- Pt3MnLa2As4 in P-4m2: PBEsol (remark: not the ground state) density of states within about 0.4 eV of the Fermi level 0.507 states/eV per atom, spin polarisation near the Fermi level -32.91 %, largest spin moment on one atom 3.371 μB
- Al9Cu4Ni2 in P-3m1, zinc incorporated on the copper sublattice (Zn(Cu)) (next to 8 Al and 3 Ni), 1 in every 12 substituted: r2SCAN density of states within about 0.4 eV of the Fermi level 0.218 states/eV per atom
- SrMg4Zn in Pmma, neutral Mg vacancy (next to 8 Mg, 2 Sr and 2 Zn), 24-atom cell: HLE17 density of states within about 0.4 eV of the Fermi level 0.517 states/eV per atom
- PdBi2 in Fm-3m, neutral palladium on the bismuth site (Pd(Bi)), periodic cell with 24 atoms: r2SCAN density of states within about 0.4 eV of the Fermi level 0.458 states/eV per atom
- SnCd4Ge3As8 in I-4m2: PBEsol density of states within about 0.4 eV of the Fermi level 0.218 states/eV per atom, energy of mixing from CdGeAs2 and CdSnAs2 in the P-4m2 structure 3.838 meV/atom
- Ba2Ir2BSn2 in C2/m, antimony incorporated on the tin sublattice (Sb(Sn)), 1 in every 8 substituted: PBEsol density of states within about 0.4 eV of the Fermi level 0.448 states/eV per atom
- Re3As7 in Im-3m: LDA density of states within about 0.4 eV of the Fermi level 0.470 states/eV per atom
- AuPt6Rh in P4/mmm: PBEsol density of states within about 0.4 eV of the Fermi level 1.463 states/eV per atom
- SnZn2Pd4Ge in P4/mmm, lithium incorporated on the zinc sublattice (Li(Zn)) (8-fold site), 1 in every 8 substituted: PBEsol density of states within about 0.4 eV of the Fermi level 0.396 states/eV per atom
- Sn3AlZn4Ba2 in P-4m2: PBEsol (remark: doubtful) density of states within about 0.4 eV of the Fermi level 0.274 states/eV per atom
- AlPdFeHf in I-4m2: PBEsol density of states within about 0.4 eV of the Fermi level 0.565 states/eV per atom, largest spin moment on one atom 1.152 μB
- CdLiRb2F6 in Fm-3m, potassium incorporated on the lithium sublattice (K(Li)), 1 in every 4 substituted: r2SCAN density of states within about 0.4 eV of the Fermi level 0.548 states/eV per atom
- SnInAg14 in P4/mmm, neutral interstitial argon (Ar(i)), periodic cell with 32 atoms: PBEsol density of states within about 0.4 eV of the Fermi level 0.274 states/eV per atom
- Co5InRhNi in Pm: HSE06 density of states within about 0.4 eV of the Fermi level 0.300 states/eV per atom, spin polarisation near the Fermi level -21.87 %, largest spin moment on one atom 2.222 μB
- Y6SiTe3S2 in C2/m: SG4 density of states within about 0.4 eV of the Fermi level 0.381 states/eV per atom
- Fe4MnSc in F-43m, ruthenium incorporated on the iron sublattice (Ru(Fe)), 1 in every 16 substituted: BEEF-vdW density of states within about 0.4 eV of the Fermi level 1.050 states/eV per atom, spin polarisation near the Fermi level -5.86 %, net spin moment of the cell 41.46 μB, largest spin moment on one atom 3.526 μB
- Ga2Ti6C in Fm-3m, silicon incorporated on the gallium sublattice (Si(Ga)), 1 in every 8 substituted: r2SCAN density of states within about 0.4 eV of the Fermi level 0.911 states/eV per atom, spin polarisation near the Fermi level -8.45 %, largest spin moment on one atom 0.302 μB
- In3Zn4La2Mg in C222, silver incorporated on the indium sublattice (Ag(In)) (4-fold site), 1 in every 9 substituted: MS0 density of states within about 0.4 eV of the Fermi level 0.443 states/eV per atom
- V10Ge7 in P-31m: LDA density of states within about 0.4 eV of the Fermi level 0.831 states/eV per atom
- SnGe2 in Pmm2: PBEsol density of states within about 0.4 eV of the Fermi level 0.097 states/eV per atom
- NaCl-type ThGe: TASK density of states within about 0.4 eV of the Fermi level 0.237 states/eV per atom
- Zn2NiSc3 in P2/m: HSE06 density of states within about 0.4 eV of the Fermi level 0.537 states/eV per atom
- YCa4Se5 in I4/m, phosphorus incorporated on the selenium sublattice (P(Se)) (next to 4 Ca and 2 Y), 1 in every 15 substituted: HSE06 density of states within about 0.4 eV of the Fermi level 0.179 states/eV per atom
- Pt12Rh2Ir in I4/m: vdW-DF2 density of states within about 0.4 eV of the Fermi level 1.778 states/eV per atom, energy of mixing from RhPt4 and IrPt4 in the I4/m structure -1.347 meV/atom
- ZrHf3Sc4N8 in R-3m, carbon incorporated on the nitrogen sublattice (C(N)) (next to 2 Hf, 3 Sc and 1 Zr), 1 in every 16 substituted: HSE06 density of states within about 0.4 eV of the Fermi level 0.179 states/eV per atom
- Cu2Pt7 in P-31m, neutral interstitial boron (B(i)), periodic cell with 27 atoms: HSE06 density of states within about 0.4 eV of the Fermi level 0.599 states/eV per atom
- PtCu3 in Pm-3m, Ag substituting for Pt, 1 in 8: r2SCAN density of states within about 0.4 eV of the Fermi level 0.374 states/eV per atom
- Al3Ga4CuLa2 in C222, indium incorporated on the aluminum sublattice (In(Al)) (5-fold site), 1 in every 9 substituted: r2SCAN density of states within about 0.4 eV of the Fermi level 0.284 states/eV per atom
- B2 PdAl in Pm-3m, Mn substituting for Pd, 1 in 16: r2SCAN density of states within about 0.4 eV of the Fermi level 0.347 states/eV per atom
- Al4InPt3Ca2 in P-4m2, zinc incorporated on the indium sublattice (Zn(In)), 1 in every 4 substituted: PBEsol density of states within about 0.4 eV of the Fermi level 0.470 states/eV per atom
- Ag3CuAl2 in P3m1: BLYP density of states within about 0.4 eV of the Fermi level 0.295 states/eV per atom
- In3Ni2 in P-3m1: WC density of states within about 0.4 eV of the Fermi level 0.354 states/eV per atom